## Pd8Sn3 [C2/m]
PET-OMAD-S (machine-learned potential) results
mean atomic volume: 15.9 Å³ per atom

## In3AlGa2P3Sb3 [P31c]
PET-MAD-S 1.6 (machine-learned potential) results
polycrystalline longitudinal elastic wave velocity vl: 4.424 km/s
polycrystalline shear wave velocity: 2.469 km/s
θD from elastic constants: 271.8 K

## WK2F6 [P-62m]
PET-OMat-S (machine-learned potential) results
remark: without LO-TO splitting
highest Γ-point phonon frequency: 504 cm⁻¹

## AuPt2Sr6 [P-31m]
r²SCAN results
ΔEf: -0.67 eV atom⁻¹

## AgIn3P2Te2 [P-4m2]
N12 results
remark: without LO-TO splitting
highest Γ-point phonon frequency: 307 cm⁻¹

## Ga8Mn3Hf [P3m1]
WC results
magnetization M: 0.88 μB/atom

## Pt6Fe5Mn [Cmmm]
r²SCAN results
remark: not the ground state
magnetization M: 1.86 μB/atom

## ordered PbZr0.5Ti0.5O3 [Pmm2], biaxial ε∥ = +0.75%, (001) plane
GGA-PBEsol results
remark: doubtful
hole conductivity effective mass (directional harmonic mean): 0.528 m₀

## GaMoF6 [Fm-3m]
HSE results
maximum site-projected spin moment: 2.629 Bohr magnetons

## Ga4Mg5Au [R-3m]
PET-MAD-S 1.6 (machine-learned potential) results
mean atomic volume: 19.0 Å³ per atom

## TlBa2PCl2 [P-6m2]
r²SCAN results
remark: doubtful
conduction-band effective mass: 0.45 m₀

## GaRu4Sc5 [P4/mmm]
GGA-PBEsol results
ΔEf: -0.57 eV atom⁻¹